Ti3ZrGe3Si5 in P2, As incorporated on the Ge sublattice (next to 2 Ge, 3 Si, 3 Ti and 2 Zr), 1 in 9
functional: PBEsol
substitution energy: -0.43 eV

Ga3La3Ge in Imm2, (010) surface, 8.8 Å film
functional: r²SCAN
theoretical bandgap: 0.00 eV

NiFeAs in P31m, neutral As vacancy (next to 6 Fe and 3 Ni), 27-atom cell, from the pure elements
functional: PBEsol
remark: not the ground state
ΔEf: 2.07 eV

RhYSb in F-43m, (110) surface, 4.6 Å film
functional: r²SCAN
average distance from each atom to its closest neighbor: 2.581 Å
distance between the top and bottom atomic planes of the slab: 2.310 Å
shortest interatomic distance: 2.533 Å

Sn2Pr in Cmmm
functional: MACE-MPA-0 (machine-learned potential)
remark: doubtful: it relaxed to a cell whose proportions differ from the given one's by over 8%
average volume per atom: 28.1 Å3/atom

CoHfSi in Pnma
functional: LDA
remark: doubtful: it includes the strain energy of another functional's geometry
formation enthalpy: -0.94 eV atom⁻¹

SrYPt2P2 in P-3m1, neutral Y vacancy, 24-atom cell
functional: r²SCAN
mean radial displacement of the defect's first coordination shell (positive outward): -0.014 Å
largest displacement magnitude among host-lattice atoms: 0.036 Å

W3TaS2Se6 in Pm, neutral Se-on-W antisite (site 2 of 3), 24-atom cell
functional: HSE06
average DOS within approximately ±0.4 eV of the Fermi level: 0.111 states/eV per atom

NbTi4ZrN6 in P2/m, neutral N vacancy (site 2 of 4), 24-atom cell
functional: PBEsol
average DOS within approximately ±0.4 eV of the Fermi level: 0.444 states/eV per atom

ZnPd6Nb in P4/mmm, neutral Nb-on-Zn antisite, 32-atom cell, from the pure elements
functional: r2SCAN+SOC
remark: doubtful: it includes the strain energy of another functional's geometry
ΔEf: 0.05 eV

IrNiCu2Al4 in Cmm2, neutral Cu-on-Al antisite (site 2 of 3), 32-atom cell, from the pure elements
functional: r²SCAN
ΔEf: 0.30 eV

PbCdCs2 in Cmcm
functional: MACE-MPA-0 (machine-learned potential)
remark: doubtful: it relaxed to a cell whose proportions differ from the given one's by over 8%
isotropic shear modulus μ (Hill approximation): 4.99 GPa
VRH Young's modulus: 12.92 GPa
ν_VRH: 0.293

Zr2HfMn2S8 in C2/m
functional: PBEsol
magnetic moment per atom: 0.74 μ_B/atom

MoGe2 in P6_222, (0001) surface, 9.0 Å film
functional: TPSS
workfunction: 4.20 eV

Rh5Nb in Cmmm, (100) surface, 7.7 Å film
functional: r²SCAN
average DOS within approximately ±0.2 eV of the Fermi level: 1.271 states/eV per atom

Ga5Co4Rh in P4/mmm
functional: r²SCAN
average DOS within approximately ±0.2 eV of the Fermi level: 0.406 states/eV per atom
largest on-site spin moment: 0.661 μB